Crystal, Symmetry, Theory, Gravimetric heat capacity at constant volume (298 K) [J/g·K]
UGeO4, I41/a, r²SCAN+U, 0.303